Computed values

| crystal | space group | case | theory | remark | principal ²⁹Si hyperfine value (smallest in size) [MHz] | principal ²⁹Si hyperfine value (middle in size) [MHz] | principal ²⁹Si hyperfine value (largest in size) [MHz] |
|---|---|---|---|---|---|---|---|
| elemental silicon-I | - | Al-Au pair (Al_Si–Au_Si), charge 0, spin 1, about C3v symmetry, nucleus: Si with 4 Si at 2.35 to 2.36 Å, 5.94 Å from the atom with the most spin, mean of 6 alike | HSE | the ground state is unsure; the isotropic part lacks core polarization | -5.96 | -6.18 | -12.7 |
| HfSiO4 | I41/amd | Ti on Hf's site next to a vacancy of O, charge +1, spin 1/2, about Cs symmetry, nucleus: Si with 4 O at 1.62 to 1.63 Å, 3.46 Å from the atom with the most spin | HSE | the isotropic part lacks core polarization | -4.84 | -4.93 | -6.92 |
| zinc-blende Si0.5Ge0.5 | - | F-O pair (F_i–O_i), an ordered alloy, charge 0, spin 1/2, about Cs symmetry, nucleus: Si with 4 Ge at 2.39 to 2.43 Å and 1 F at 2.70 Å, 6.13 Å from the atom with the most spin, mean of 2 alike | HSE | this charge is never the stable one; sensitive to the k-mesh; the isotropic part lacks core polarization | -5.80 | -5.97 | -14.4 |
| 4H-carborundum | - | Ga-Mg pair (Ga_Si–Mg_Si), 4H polytype, charge 0, spin 3/2, on the hexagonal site of Si and the quasi-cubic site of Si, about Cs symmetry, nucleus: Si with 4 C at 1.85 to 1.88 Å, 5.02 Å from the atom with the most spin, mean of 2 alike | HSE | the isotropic part lacks core polarization | 9.39 | 10.0 | 10.4 |
| β-trisilicon tetranitride | - | B-Si pair (B_Si–Si_N), charge +1, spin 1/2, on the N site with 3 Si at a mean 1.73 Å, about C1 symmetry, nucleus: Si with 3 N at 1.71 to 1.72 Å and 1 Si at 2.21 Å, 2.21 Å from the atom with the most spin | HSE | the isotropic part lacks core polarization | -20.7 | -21.4 | -34.2 |
| zinc-blende indium(III) phosphide | F-43m, no. 216 | Si at the P position (Si_P), charge 0, spin 1/2, about Cs symmetry, nucleus: Si with 4 In at 2.55 to 2.65 Å, part of the defect and with the most spin | HSE | sensitive to the k-mesh; the isotropic part lacks core polarization | 30.8 | 31.2 | -69.3 |
| α-quartz silicon dioxide | P3_221, no. 154 | Hf-Mg pair (Hf_Si–Mg_Si), charge -1, spin 1/2, about C1 symmetry, nucleus: Si with 4 O at 1.58 to 1.62 Å, 4.99 Å from the atom with the most spin | HSE | HSE06, which gave the structure, may spread the hole too far; the isotropic part lacks core polarization | -0.37 | -0.44 | -1.10 |
| alpha-Al2O3 | R-3c | Si on Al's site next to Y on Al's site, charge 0, spin 1/2, about C3 symmetry, nucleus: Si with 3 O at 1.71 Å, part of the defect and with the most spin | HSE | this charge is never the stable one; the isotropic part lacks core polarization | -1823 | -1823 | -1973 |
| A-lanthanum(III) oxide | - | Si-Y pair (Si_La–Y_La), charge 0, spin 1/2, about Cs symmetry, nucleus: Si with 4 O at 1.64 to 1.68 Å, 1 Y at 3.19 Å and 2 La at 3.24 Å, part of the defect, 3.19 Å from the atom with the most spin | HSE | this charge is never the stable one; the isotropic part lacks core polarization | -16.4 | -16.6 | -17.6 |